DFT results

Crystal; Space group; Case; Theory; Remark; Result
BiTi2O6; No. 2; -; r²SCAN+rVV10; -; formation energy -2.6 eV atom⁻¹
Cu2AsF; P63/mmc; -; r²SCAN+rVV10; -; "density ρ 6.87 g/cm³; ΔE vs. competing phases 266 meV atom⁻¹; energy of cohesion 3.55 eV atom⁻¹; total density of states (TDOS) at EF 0.36 per eV per atom"
Ba2MnTaO6; No. 131; -; a test of r²SCAN's magnetic order (no splitting calculated); not an altermagnet; average altermagnetic spin splitting (HSE06) 0.000 eV
YAgOTe; P4/nmm; (102) surface; r2SCAN; -; surface formation energy 0.6 J/m^2
SrGaO; No. 11; -; r2SCAN; -; formation energy -1.9 eV atom⁻¹
RbBeSb; No. 194; -; r2SCAN; -; "density ρ 4.01 g/cm³; ΔE vs. competing phases 51 meV atom⁻¹; energy of cohesion 2.70 eV atom⁻¹"
V3(BO3)2; No. 58; -; r²SCAN+U; -; "density ρ 4.10 g/cm³; ΔE vs. competing phases 16 meV atom⁻¹"
Ta2MoO7; No. 14; -; r²SCAN+U+rVV10; -; mean atomic volume 12 Å^3/atom
In4Pa2O11; No. 3; -; r2SCAN; -; "density ρ 8.21 g/cm³; energy of cohesion 5.73 eV atom⁻¹"
SrZn2N2; No. 164; -; AFQMC on cohesion (against r²SCAN); -; cohesive energy correction ΔE_coh from AFQMC -0.04 eV atom⁻¹
Ta4Ge; I4/mmm; -; r2SCAN; -; "density ρ 14.94 g/cm³; ΔE vs. competing phases 172 meV atom⁻¹; energy of cohesion 7.23 eV atom⁻¹; total density of states (TDOS) at EF 0.75 per eV per atom"
Hf3W2Tc4Zn; R3m; -; r2SCAN; -; incompressibility 212 GPa
Mo2CoAs3; No. 62; -; r²SCAN+rVV10; -; formation energy -0.2 eV atom⁻¹
Hf2PNSe; No. 164; -; r²SCAN+rVV10; -; formation energy -1.6 eV atom⁻¹
Li4Ni3Pd3Nb2O16; No. 8; -; r²SCAN+U; -; mean atomic volume 11 Å^3/atom
Nb12Mn3Sn; No. 202; double counting: fixed, bands: r2scan, kelvin: 600; r²SCAN+DMFT at 600 K with a fixed double counting; -; percentage of magnetic-ion-derived states at the poorer edge of the DMFT gap Eg, reported as 0 if Eg is zero or set by a wide band 0.00 %